DFT results

Compound  Symmetry  Theory  Result
CeAlSi2  P-3m1  DFT-r2SCAN  5d-projected electron count per Ce site in the occupied bands 2.4; centroid of the occupied Ce 5d PDOS (EF = 0) -2.69 eV; 4f-projected electron count per Ce site in the occupied bands 1.1; centroid of the occupied Ce 4f PDOS (EF = 0) -0.43 eV; 3p-projected electron count per Al site in the occupied bands 1.9; centroid of the occupied Al 3p PDOS (EF = 0) -4.77 eV
V6O5F19  P1, #1  r²SCAN+U+rVV10  3d-projected electron count per V site in the occupied bands 2.7; vanadium 3d band centre (filled states only, valence band top at zero) -4.65 eV; 2p-projected electron count per O site in the occupied bands 4.5; oxygen 2p band centre (filled states only, valence band top at zero) -3.34 eV; 2p-projected electron count per F site in the occupied bands 5.5; fluorine 2p band centre (filled states only, valence band top at zero) -3.84 eV